Compound  Space group  Functional  Result
ScAgLi2Br6  R3  r2SCAN+rVV10  m*_DOS (electrons) 4.4 m_e; conduction band effective density of states N_c at 300 K 2.3e+20 cm^-3; CB1–CB2 separation 0.13 eV; hole eff. mass 2.8 m_e; hole density-of-states effective mass 5.0 m_e; VB effective density of states at 300 K 2.8e+20 cm^-3
C3H12N12O3  P-1  r2SCAN+rVV10  electron effective mass along a direction 6° from [001] 6.9 m_e; effective mass of electrons along the crystallographic a axis 47 m_e
AlGa2Ni3  P-3m1  r²SCAN  volume 12 Å³/atom
SnZnAu6Sr2  C2/m  r²SCAN  number of 5p electrons per tin atom in filled states 3.3; tin 5p band centre (filled states only, Fermi level at zero) -3.12 eV